Calculations on cubic SrTiO3 (Pm-3m) with r2SCAN yield a density of 5.11 g/cm3, an E_hull (compound itself excluded from the hull) of -46 meV atom⁻¹ and a cohesive energy of the solid of 6.45 eV per atom. Measurements on it find a density of 5.117 g/cm³ (single crystal).

With r2SCAN, we obtain for VCoAs (F4̄3m, #216) a formation energy of -0.38 eV per atom.

Calculations on CsTa3O6 (P63/mcm) with r2SCAN yield a magnetization M of 0.00 Bohr magnetons per atom.

With HSE06, we obtain for Cu₂RhSiS₄ (I4̄2m, #121) a maximum on-site magnetic moment of 1.68 μ_B, a saturation magnetization of 0.00 T and an energy advantage of parallel spin alignment over the best alternative arrangement of -75 meV per magnetic atom.

With r2SCAN, we obtain for Ag₂Te₄O₁₁ (Pmmn, #59) a magnetization M of 0.00 Bohr magnetons per atom.

Calculations on RbNaIn₂Te₄ (P4/mcc, #124) with r2SCAN+rVV10 yield a bulk modulus K of 22 GPa.

With r2SCAN, we obtain for AuTaO₃ (C2/m, #12) a computed Eg of 1.78 eV.

Calculations on neutral Va_Cd in Cd₃Zn₄Al₄Se₁₂ (P1, #1) with r2SCANh yield a change in net magnetic moment per vacancy of 0.00 μ_B.